r2SCAN+rVV10 gives YOF (01-12) [R-3m]/Fe (110) [Im-3m] (remark: an idealized interface; this method failed its lab check) an inverse interface capacitance with relaxed ions of -1.7 m²/F and an added equivalent oxide thickness with relaxed ions of -0.6 Å.
r2SCAN+rVV10 predicts that SiO$_2$/Si (001), rough model (remark: an idealized interface; not checked against measurements) has an inverse interface capacitance with relaxed ions of 9.6 m²/F and an added equivalent oxide thickness with relaxed ions of 3.3 Å.
r2SCAN+rVV10 gives Al$_2$O$_3$ (0001) [R-3c]/1L-InSe (remark: an idealized interface; this method failed its lab check) an inverse interface capacitance with relaxed ions of -0.2 m²/F and an added equivalent oxide thickness with relaxed ions of -0.1 Å.
r2SCAN+rVV10 gives Cm ScAl3N4(010) on P-6m2 WN(0001), which rearranged (remark: an idealized interface; this method failed its lab check) an inverse interface capacitance with relaxed ions of -0.9 m²/F and an added equivalent oxide thickness with relaxed ions of -0.3 Å.
r2SCAN+rVV10 predicts that Fm-3m MgO(100) on P63mc MoN(10-10) (remark: an idealized interface; this method failed its lab check) has an inverse interface capacitance with relaxed ions of 0.2 m²/F and an added equivalent oxide thickness with relaxed ions of 0.1 Å.
r2SCAN+rVV10 gives Zr$_3$GeO$_8$ (001) [I-42m]/NbN (100) [Fm-3m] (remark: carriers leaked into the film; an idealized interface; this method failed its lab check) an inverse interface capacitance with relaxed ions of -1.8 m²/F and an added equivalent oxide thickness with relaxed ions of -0.6 Å.
r2SCAN+rVV10 gives Ga$_2$O$_3$ (0001) [R-3c]/Co (0001) [P6$_3$/mmc] (remark: an idealized interface; this method failed its lab check) an inverse interface capacitance with relaxed ions of -1.7 m²/F and an added equivalent oxide thickness with relaxed ions of -0.6 Å.
r2SCAN+rVV10 gives Al$_2$O$_3$ (100) [C2/m]/Au (100) [Fm-3m] (remark: an idealized interface; this method failed its lab check) an inverse interface capacitance with relaxed ions of 2.3 m²/F and an added equivalent oxide thickness with relaxed ions of 0.8 Å.
r2SCAN+rVV10 predicts that La$_2$O$_3$ (01-11) [P-3m1] (distorted by relaxation)/FeCo (110) [Pm-3m] (remark: an idealized interface; this method failed its lab check) has an inverse interface capacitance with relaxed ions of 0.0 m²/F and an added equivalent oxide thickness with relaxed ions of 0.0 Å.
r2SCAN+rVV10 gives LaOBr (001) [P4/nmm]/Ir (100) [Fm-3m] (remark: an idealized interface; this method failed its lab check) an inverse interface capacitance with relaxed ions of -0.5 m²/F and an added equivalent oxide thickness with relaxed ions of -0.2 Å.
r2SCAN+rVV10 gives ZrO$_2$ (110) [Fm-3m] (distorted by relaxation)/Ag (110) [Fm-3m] (remark: it rests on a soft mode; an idealized interface; this method failed its lab check) an inverse interface capacitance with relaxed ions of 0.5 m²/F and an added equivalent oxide thickness with relaxed ions of 0.2 Å.
r2SCAN+rVV10 predicts that BaF$_2$ (111) [Fm-3m]/ZrN (100) [Fm-3m] (remark: an idealized interface; this method failed its lab check) has an inverse interface capacitance with relaxed ions of -7.2 m²/F and an added equivalent oxide thickness with relaxed ions of -2.5 Å.
r2SCAN+rVV10 predicts that Ca(OH)$_2$ (0001) [P-3m1]/TiC (100) [Fm-3m] (remark: an idealized interface; this method failed its lab check) has an inverse interface capacitance with relaxed ions of -4.8 m²/F and an added equivalent oxide thickness with relaxed ions of -1.7 Å.
r2SCAN+rVV10 predicts that Si$_2$CN$_4$ (100) [Aea2]/Ag (111) [Fm-3m] (remark: an idealized interface; this method failed its lab check) has an inverse interface capacitance with relaxed ions of -2.0 m²/F and an added equivalent oxide thickness with relaxed ions of -0.7 Å.
r2SCAN+rVV10 gives LaLuO$_3$ (100) [Pnma]/Al (110) [Fm-3m] (remark: an idealized interface; this method failed its lab check) an inverse interface capacitance with relaxed ions of 0.2 m²/F and an added equivalent oxide thickness with relaxed ions of 0.1 Å.
r2SCAN+rVV10 gives PbZrO$_3$ (001) [Pbam] (distorted by relaxation)/Cu (100) [Fm-3m] (remark: it rests on a soft mode; an idealized interface; this method failed its lab check) an inverse interface capacitance with relaxed ions of -0.3 m²/F and an added equivalent oxide thickness with relaxed ions of -0.1 Å.